First-principles data

1. TaW5Mo [Fmm2]: DFT (PBEsol) (remark: without LO-TO splitting) ω_max(Γ) 243 cm-1
2. Mo3Ta4 [No. 160]: DFT (PBEsol) (remark: without LO-TO splitting) ω_max(Γ) 223 cm-1
3. Y4SiSe3 [No. 139]: MACE-MPA-0 (machine-learned potential) (remark: without LO-TO splitting) ω_max(Γ) 314 cm-1
4. Fe8Co2Si [C2/m]: PET-OMat-S (machine-learned potential) (remark: without LO-TO splitting) ω_max(Γ) 323 cm-1
5. SrAu2SnSe4 [I222]: PET-OMat-S (machine-learned potential) (remark: without LO-TO splitting) ω_max(Γ) 221 cm-1
6. ScYCS [No. 186]: PET-OMat-S (machine-learned potential) (remark: without LO-TO splitting) ω_max(Γ) 567 cm-1
7. CsNaCd2Sb2 [P-3m1]: MACE-MPA-0 (machine-learned potential) (remark: without LO-TO splitting) ω_max(Γ) 165 cm-1
8. Zn4MgO5 [No. 71]: DFT (PBEsol) (remark: without LO-TO splitting) ω_max(Γ) 525 cm-1